Computed values

r2SCAN+rVV10 predicts that the zirconia (−111) (baddeleyite structure)/titanium nitride (001) interface (remark: this method failed a lab check: a work of adhesion's change between two substrates) has an interfacial cleavage energy of 1.52 J m⁻², a work of adhesion (capped at twice the metal surface energy) of 1.52 J m⁻² and a wetting angle of 98.3 degrees.
r2SCAN+rVV10 predicts that LaCu2 (10-10) deposited on copper (111), coincidence cell 2 has a work of separation (WoS) of 2.93 J m⁻², a shortest film–substrate distance of 2.34 Å and a contact potential across the interface of -1.17 eV.
r2SCAN+rVV10 gives Ir2Si (001) deposited on β-W (100), coincidence cell 2 a work of separation (WoS) of 5.55 J m⁻², a shortest film–substrate distance of 2.45 Å and a contact potential across the interface of -0.214 eV.
r2SCAN+rVV10 gives iron disulfide (100) deposited on CZTS (100) a work of separation (WoS) of 0.941 J m⁻², a shortest film–substrate distance of 2.16 Å and an interfacial dipole shift of -0.178 eV.
r2SCAN+rVV10 gives bismuth oxyselenide (103) deposited on zinc selenide (110) a work of separation (WoS) of 0.533 J m⁻², a shortest film–substrate distance of 1.97 Å and an interfacial dipole shift of -0.726 eV.
r2SCAN+rVV10 gives nickel monoaluminide (111) deposited on Sr2GeSe4 (100) (remark: this method failed a lab check: work of separation) a work of separation (WoS) of 0.889 J m⁻².
r2SCAN+rVV10 predicts that lanthanum hafnate (110) deposited on Sb2Te2Se (0001) has a work of separation (WoS) of 0.273 J m⁻², a shortest film–substrate distance of 3.24 Å and an interfacial dipole shift of 0.0804 eV.
r2SCAN+rVV10 predicts that Pm-3m ScRh3(111) on Fd-3m LuIr2(111) has a work of separation (WoS) of 4.55 J m⁻², a shortest film–substrate distance of 2.59 Å and a contact potential across the interface of -1.16 eV.